Computed values

At the HSE06 level, tetragonal TaVO5 (tantalum vanadium oxide) in P4/n shows a theoretical maximum gap around the Fermi energy of 3.324 eV and a theoretical E_LUMO − E_HOMO of 3.324 eV. At the B3LYP level, the Ge_Te defect in cinnabar-type HgTe (16.7% Ge) shows a theoretical maximum gap around the Fermi energy of 0.346 eV and a theoretical E_LUMO − E_HOMO of 0.346 eV. Experimentally, undoped HgTe (F-43m) has a band gap of 0.0 eV (300 K). According to r2SCAN, the neutral V_S defect (site 2 of 4) in trigonal ordered Hg0.25Zn0.75S0.5Se0.5 in P3m1 (48-atom cell) has a theoretical maximum gap around the Fermi energy of 0.483 eV and a theoretical E_LUMO − E_HOMO of 0.483 eV. According to LDA, triclinic Y2C3N6 in P-1 has a theoretical maximum gap around the Fermi energy of 2.291 eV and a theoretical E_LUMO − E_HOMO of 2.291 eV. According to HSE06, H substituting for O (4-fold site) in HfO2 in Pca21 (1 in 16) has a theoretical maximum gap around the Fermi energy of 3.918 eV, a theoretical E_LUMO − E_HOMO of 1.056 eV, a cell spin magnetic moment of 1 Bohr magnetons and a largest on-site spin moment of 0.193 Bohr magnetons. Measurements on HfO2 (phase not stated) find a band gap of 6.0 eV (gate oxide). At the r2SCAN level, the Zn_Hg defect in orthorhombic Ag2HgSiS4 in Pmn21 (1 in 4) shows a theoretical maximum gap around the Fermi energy of 1.118 eV and a theoretical E_LUMO − E_HOMO of 1.118 eV. According to HSE06, the Ba_K defect (site 1 of 2) in trigonal ordered Cs1.5Rb0.5KSb in P3m1 (1 in 8) has a theoretical maximum gap around the Fermi energy of 0.283 eV and a largest on-site spin moment of 0.063 Bohr magnetons. At the HSE06 level, the Ga_Sn defect in rhombohedral SrSnF6 (strontium tin fluoride) in R-3 (1 in 4) shows a theoretical maximum gap around the Fermi energy of 6.738 eV, a theoretical E_LUMO − E_HOMO of 0.966 eV, a cell spin magnetic moment of 1 Bohr magnetons and a largest on-site spin moment of 0.159 Bohr magnetons. At the TASK level, the Se_O defect (site 1 of 4) in monoclinic SrGa4O7 (strontium gallium oxide) in C2/c (1 in 14) shows a theoretical maximum gap around the Fermi energy of 2.904 eV and a theoretical E_LUMO − E_HOMO of 2.904 eV. At the GAM level, Sn substituting for Pb (site 2 of 6) in Pb6SSe3Te2 in Pmm2 (1 in 12) shows a theoretical maximum gap around the Fermi energy of 0.690 eV and a theoretical E_LUMO − E_HOMO of 0.690 eV. According to r2SCAN0, the Na_Ca defect in tetragonal CsCaHF2 in P4/mmm (1 in 6) has a theoretical maximum gap around the Fermi energy of 5.355 eV, a cell spin magnetic moment of 1 Bohr magnetons and a largest on-site spin moment of 0.406 Bohr magnetons. According to DD-r2SCANH, the N_O defect in hexagonal BaMnCO3F2 in P63/m (1 in 18) has a theoretical maximum gap around the Fermi energy of 4.242 eV, a theoretical E_LUMO − E_HOMO of 4.242 eV, a cell spin magnetic moment of 29 Bohr magnetons and a largest on-site spin moment of 4.420 Bohr magnetons.